DFT results

Sc₂Se (space group P-3m1), I(Se) center, 1/9 substitution by DFT (r2SCAN) → ΔE_sub 2.32 eV
Al₅Ni₂La (space group Immm) by hybrid DFT (HSE06) → theoretical energy band gap 0.00 eV
BiMnMg₁₄ (space group P-6m2), Cd(Mg) center (next to 2 Bi and 10 Mg), 1/42 substitution by hybrid DFT (HSE06) (remark: doubtful: it includes the strain energy of another functional's geometry) → ΔE_sub -0.06 eV
Sn₆Au₃Ni₂Co (space group C2/m), (100) surface plane, slab thickness = 12.7 Å by r2SCAN+rVV10 → near-Fermi-level density of states (DOS, window half-width ≈ 0.2 eV) 0.573 states/eV per atom
AuRu₂La₅ (space group Fmmm), Ni(Ru) center, 1/8 substitution by r2SCAN+rVV10 → ΔE_sub 0.33 eV
Ni₂PdB (space group Cmcm), (001) surface plane, slab thickness = 13.3 Å by optB88-vdW → work function 3.89 eV
Mn₂YbGe₂ (space group I4/mmm) by PBEsol+SOC (remark: 4f moments left out) → magnetic moment 0.79 μB/atom
Au₂PtLa₈ (space group C2/m), (110) surface plane, slab thickness = 5.0 Å by DFT-PBEsol → work function 2.70 eV